* Rb2Na3IO6 in C2/m: DFT-r2SCAN electric field gradient (EFG) Vzz at rubidium nuclei 10.6 ×10²¹ V/m², Rb quadrupolar asymmetry parameter ηQ 0.82, magnitude of e²qQ/h at the Rb site 34.2 MHz, highest pure quadrupole resonance frequency of rubidium 18.9 MHz, electric field gradient (EFG) Vzz at iodine nuclei -3.57 ×10²¹ V/m², I quadrupolar asymmetry parameter ηQ 0.19
* InAgAu2 in I4/mmm, no. 139: DFT-r2SCAN electric field gradient (EFG) Vzz at silver nuclei -1.18 ×10²¹ V/m², Ag quadrupolar asymmetry parameter ηQ 0.00, electric field gradient (EFG) Vzz at indium nuclei 0.47 ×10²¹ V/m², In quadrupolar asymmetry parameter ηQ 0.00, magnitude of e²qQ/h at the In site 8.71 MHz, highest pure quadrupole resonance frequency of indium 1.45 MHz
* spinel Fe2CoO4: r²SCAN+U electric field gradient (EFG) Vzz at cobalt nuclei 0.00 ×10²¹ V/m², electric field gradient (EFG) Vzz at iron nuclei -1.42 ×10²¹ V/m², Fe quadrupolar asymmetry parameter ηQ 0.00, electric field gradient (EFG) Vzz at oxygen nuclei 2.45 ×10²¹ V/m², O quadrupolar asymmetry parameter ηQ 0.00, magnitude of e²qQ/h at the O site 1.51 MHz
* Zn5Cu2Ni5 in C2/m, no. 12: DFT-r2SCAN electric field gradient (EFG) Vzz at copper nuclei 1.86 ×10²¹ V/m², Cu quadrupolar asymmetry parameter ηQ 0.27, magnitude of e²qQ/h at the Cu site 9.90 MHz, highest pure quadrupole resonance frequency of copper 5.01 MHz
* Pu2UNa2Se6 in C2/m, no. 12: r²SCAN+rVV10 electric field gradient (EFG) Vzz at sodium nuclei -0.083 ×10²¹ V/m², Na quadrupolar asymmetry parameter ηQ 0.31, magnitude of e²qQ/h at the Na site 0.209 MHz, highest pure quadrupole resonance frequency of sodium 0.106 MHz
* Cs2TlAlAs2 in Ibam: r²SCAN+rVV10 electric field gradient (EFG) Vzz at aluminum nuclei 0.39 ×10²¹ V/m², Al quadrupolar asymmetry parameter ηQ 0.22, magnitude of e²qQ/h at the Al site 1.37 MHz, highest pure quadrupole resonance frequency of aluminum 0.406 MHz, electric field gradient (EFG) Vzz at arsenic nuclei 3.26 ×10²¹ V/m², As quadrupolar asymmetry parameter ηQ 0.93
* KCu2IBrCl in P21/m: r²SCAN+rVV10 electric field gradient (EFG) Vzz at potassium nuclei 0.69 ×10²¹ V/m², K quadrupolar asymmetry parameter ηQ 0.29, magnitude of e²qQ/h at the K site 1.01 MHz, highest pure quadrupole resonance frequency of potassium 0.511 MHz, electric field gradient (EFG) Vzz at copper nuclei 2.25 ×10²¹ V/m², Cu quadrupolar asymmetry parameter ηQ 0.47
* Hf8RhCu3 in P4/mmm: DFT-r2SCAN electric field gradient (EFG) Vzz at rhodium nuclei -1.44 ×10²¹ V/m², Rh quadrupolar asymmetry parameter ηQ 0.00
* VMgTeO6 in P-31c, no. 163: DFT-r2SCAN electric field gradient (EFG) Vzz at magnesium nuclei 0.92 ×10²¹ V/m², Mg quadrupolar asymmetry parameter ηQ 0.59, magnitude of e²qQ/h at the Mg site 4.41 MHz, highest pure quadrupole resonance frequency of magnesium 1.25 MHz, electric field gradient (EFG) Vzz at vanadium nuclei 5.97 ×10²¹ V/m², V quadrupolar asymmetry parameter ηQ 0.18
* Zr3ScSb2 in I4mm, no. 107: DFT-r2SCAN electric field gradient (EFG) Vzz at scandium nuclei -2.92 ×10²¹ V/m², Sc quadrupolar asymmetry parameter ηQ 0.00, magnitude of e²qQ/h at the Sc site 15.6 MHz, highest pure quadrupole resonance frequency of scandium 3.33 MHz
* Y3Pd2AuIn3 in P-62m: DFT-r2SCAN electric field gradient (EFG) Vzz at indium nuclei -11.8 ×10²¹ V/m², In quadrupolar asymmetry parameter ηQ 0.47, magnitude of e²qQ/h at the In site 219 MHz, highest pure quadrupole resonance frequency of indium 35.9 MHz
* HfNi5Si in P4/mmm: DFT-r2SCAN electric field gradient (EFG) Vzz at hafnium nuclei 3.01 ×10²¹ V/m², Hf quadrupolar asymmetry parameter ηQ 0.00, magnitude of e²qQ/h at the Hf site 245 MHz, highest pure quadrupole resonance frequency of hafnium 52.5 MHz, electric field gradient (EFG) Vzz at silicon nuclei 1.50 ×10²¹ V/m², Si quadrupolar asymmetry parameter ηQ 0.00
* TiMgBi2O6 in P1, no. 1: DFT-r2SCAN electric field gradient (EFG) Vzz at magnesium nuclei 0.71 ×10²¹ V/m², Mg quadrupolar asymmetry parameter ηQ 0.81, magnitude of e²qQ/h at the Mg site 3.42 MHz, highest pure quadrupole resonance frequency of magnesium 0.932 MHz, electric field gradient (EFG) Vzz at titanium nuclei 3.13 ×10²¹ V/m², Ti quadrupolar asymmetry parameter ηQ 0.26
* Sn3AgBa4O12 in Im-3m, no. 229: DFT-r2SCAN electric field gradient (EFG) Vzz at silver nuclei 11.7 ×10²¹ V/m², Ag quadrupolar asymmetry parameter ηQ 0.00, electric field gradient (EFG) Vzz at barium nuclei -1.52 ×10²¹ V/m², Ba quadrupolar asymmetry parameter ηQ 0.23, magnitude of e²qQ/h at the Ba site 8.68 MHz, highest pure quadrupole resonance frequency of barium 4.38 MHz
* BaAgGa2Al in I-4m2: DFT-r2SCAN electric field gradient (EFG) Vzz at barium nuclei 3.11 ×10²¹ V/m², Ba quadrupolar asymmetry parameter ηQ 0.00, magnitude of e²qQ/h at the Ba site 17.7 MHz, highest pure quadrupole resonance frequency of barium 8.87 MHz, electric field gradient (EFG) Vzz at silver nuclei -1.75 ×10²¹ V/m², Ag quadrupolar asymmetry parameter ηQ 0.00
* CuMnTi2 in P4/mmm, no. 123: DFT-r2SCAN electric field gradient (EFG) Vzz at titanium nuclei 1.21 ×10²¹ V/m², Ti quadrupolar asymmetry parameter ηQ 0.00, magnitude of e²qQ/h at the Ti site 7.23 MHz, highest pure quadrupole resonance frequency of titanium 1.55 MHz, electric field gradient (EFG) Vzz at manganese nuclei 2.55 ×10²¹ V/m², Mn quadrupolar asymmetry parameter ηQ 0.00
* GdLuCu2Ge2 in P3m1: DFT-r2SCAN electric field gradient (EFG) Vzz at gadolinium nuclei -2.48 ×10²¹ V/m², Gd quadrupolar asymmetry parameter ηQ 0.00, magnitude of e²qQ/h at the Gd site 76.1 MHz, highest pure quadrupole resonance frequency of gadolinium 38.0 MHz, electric field gradient (EFG) Vzz at lutetium nuclei -2.10 ×10²¹ V/m², Lu quadrupolar asymmetry parameter ηQ 0.00
* Zr2Nb4C3Sb3 in C2/c: DFT-r2SCAN electric field gradient (EFG) Vzz at zirconium nuclei -0.78 ×10²¹ V/m², Zr quadrupolar asymmetry parameter ηQ 0.75, magnitude of e²qQ/h at the Zr site 3.33 MHz, highest pure quadrupole resonance frequency of zirconium 0.918 MHz
* PdAu2Ga4 in C2/m: DFT-r2SCAN electric field gradient (EFG) Vzz at palladium nuclei -6.08 ×10²¹ V/m², Pd quadrupolar asymmetry parameter ηQ 0.83, magnitude of e²qQ/h at the Pd site 97.0 MHz, highest pure quadrupole resonance frequency of palladium 26.4 MHz
* Ag4Ge2Te5 in R-3m, no. 166: r²SCAN+rVV10 electric field gradient (EFG) Vzz at germanium nuclei 0.38 ×10²¹ V/m², Ge quadrupolar asymmetry parameter ηQ 0.00, magnitude of e²qQ/h at the Ge site 1.79 MHz, highest pure quadrupole resonance frequency of germanium 0.299 MHz
* Mn2SnF6 in C2/m: r²SCAN+U electric field gradient (EFG) Vzz at manganese nuclei -1.58 ×10²¹ V/m², Mn quadrupolar asymmetry parameter ηQ 0.75, magnitude of e²qQ/h at the Mn site 12.6 MHz, highest pure quadrupole resonance frequency of manganese 3.47 MHz, electric field gradient (EFG) Vzz at tin nuclei 6.29 ×10²¹ V/m², Sn quadrupolar asymmetry parameter ηQ 0.38
* AlInSrS4 in Cmcm, no. 63: r²SCAN+rVV10 electric field gradient (EFG) Vzz at strontium nuclei 4.29 ×10²¹ V/m², Sr quadrupolar asymmetry parameter ηQ 1, magnitude of e²qQ/h at the Sr site 31.7 MHz, highest pure quadrupole resonance frequency of strontium 4.83 MHz, electric field gradient (EFG) Vzz at indium nuclei 7.39 ×10²¹ V/m², In quadrupolar asymmetry parameter ηQ 0.67
* SrGaAl in P-6m2: DFT-r2SCAN electric field gradient (EFG) Vzz at strontium nuclei -0.95 ×10²¹ V/m², Sr quadrupolar asymmetry parameter ηQ 0.00, magnitude of e²qQ/h at the Sr site 7.01 MHz, highest pure quadrupole resonance frequency of strontium 1.17 MHz, electric field gradient (EFG) Vzz at gallium nuclei 5.24 ×10²¹ V/m², Ga quadrupolar asymmetry parameter ηQ 0.00
* Mn2Rb3Br8 in R-3m, no. 166: r²SCAN+U+rVV10 electric field gradient (EFG) Vzz at manganese nuclei -2.67 ×10²¹ V/m², Mn quadrupolar asymmetry parameter ηQ 0.00, magnitude of e²qQ/h at the Mn site 21.3 MHz, highest pure quadrupole resonance frequency of manganese 6.40 MHz